{"formula": "ScRh2Ga", "sg": "No. 225", "xc": "r2SCAN", "magnetic moment [μB/atom]": 0.00}
{"formula": "Sc4Ti2C5", "sg": "No. 12", "xc": "r2SCAN", "magnetic moment [μB/atom]": 0.00}
{"formula": "Ba3Ti3O6(BO3)2", "sg": "No. 189", "xc": "r2SCANh", "magnetic moment [μB/atom]": 0.00}
{"formula": "Hf4Co7Sn4", "sg": "No. 215", "xc": "r2SCAN", "magnetic moment [μB/atom]": 0.43}